gas-phase reaction NH2I → NH2 + I; PBE0-D3(BJ); r(N-I), leaving ligand, reactant geometry 2.058 Å; total Wiberg-Mayer bond index to the leaving ligand 0.98; reciprocal of the compliance constant of the bond that breaks 242 N/m; net Bader charge on the leaving group in the reactant 0.24 e; non-ZPE-corrected dissociation energy to fragments in their unrelaxed geometries 219 kJ mol⁻¹